DFT results

[HSE06+D3(BJ)] C12H16Cl2CuN4O2 (P-1, no. 2): calculated band gap = 3.15 eV
[r2SCAN+rVV10] SiBi4Se7 (P-3m1, no. 164), (0001) biaxial strain, ε = -3%: calculated min. direct gap = 0.691 eV
[GGA-PBEsol] LiNbO3-type MgTiO3 (R3c, no. 161): lowest zone-centre optic mode frequency (negative when imaginary) = 239.8 1/cm, relative permittivity ε_r (electronic contribution, averaged over directions) = 5.146, n_avg (long-wavelength limit, mean over directions) = 2.268, birefringence n_∥ − n_⊥ relative to the optic axis = -0.115; vs observed: MgTiO3 (geikielite (hexagonal), R-3): refractive index 2.19 (mean index)
[GGA-PBEsol] Ag2CuAl2 (I4mm, no. 107) (remark: without LO-TO splitting): top zone-centre optical mode = 329 1/cm
[r²SCAN] Rh3IrAl4 (P4/mmm, no. 123), (110) biaxial strain, ε = -1%: ε_⊥ (normal to the (110) plane) = 0.736 %
[r2SCAN+rVV10] HgMnBr6 (C2/m, no. 12): volume per atom = 28.2 A^3/atom
[GGA-PBEsol] NaCl-type HgS: calculated band gap = 0.00 eV; vs observed: HgS (α (cinnabar, hexagonal), P3121): band gap 2.0 eV
[LDA] K2Cu (P6/mmm, no. 191): electronic density of states near the Fermi level (within about 0.2 eV) = 0.391 states/eV per atom, average v_F = 6.541 10⁵ m/s, elastic tensor component C11 = 14.21 GPa, elastic tensor component C12 = 19.48 GPa, elastic tensor component C13 = 2.35 GPa, elastic tensor component C33 = 25.22 GPa